With HSE06 ΔSCF on r²SCAN+rVV10 geometries, we obtain for a surface Hf atom (bonded to 6 O, and to O of the adsorbate; 1.3 Å below the adsorbate-free surface's top heavy atom; one of 2 alike) beside intact adsorbed Si(OEt)4 on clean (-111)-oriented monoclinic HfO2 surface (coverage 0.76 per nm²) (remark: its lab check passed, but had no case like this; less sure for a transition metal in a compound) a Hf 4f7/2 binding energy shift relative to the substrate peak of 0.24 eV.